First-principles data

formula	case	method	remark	result
clean Ge(100)-p(2×2) with buckled dimers	intact adsorbed HCOOH, surface coverage 0.78 nm⁻²	r²SCAN on r²SCAN+rVV10 geometries	-	adsorbate-induced vacuum level shift relative to the adsorbate-free surface -0.04 eV
gaseous W(CO)3(PH3)	name: tricarbonyl(phosphine)tungsten	B2GP-PLYP-D3(BJ)//ωB97X-D3(BJ)	not checked against measurements	vertical ionization energy 7.79 eV; adiabatic ionization energy (AIE) 7.66 eV; electron affinity at the fixed neutral geometry 1.39 eV; adiabatic electron affinity 1.54 eV; anion VDE 1.59 eV